First-principles data

rhombohedral Ti7Ni6 in No. 166 was studied in r2SCAN, where its enthalpy of formation equals -0.3 eV atom⁻¹.
orthorhombic SrNiIrAl5 in No. 44 was studied in r2SCAN, where its imaginary dielectric function ε_2 (interband only) at 3 eV equals 9.8 and its imaginary dielectric function ε_2 (interband only) at 5 eV equals 7.3.